First-principles data

| Compound | Space group | Functional | Result |
|---|---|---|---|
| Co8Fe4SnSi3 | Pm-3m | r²SCAN-L | N(E) within ~0.4 eV of EF 0.785 states/eV per atom; spin polarisation of the electronic states near the Fermi level -54.40 %; largest local spin magnetic moment μ_spin 2.952 Bohr magnetons |
| ZrTiTe6 | P-1 | DFT-LDA | N(E) within ~0.4 eV of EF 0.371 states/eV per atom |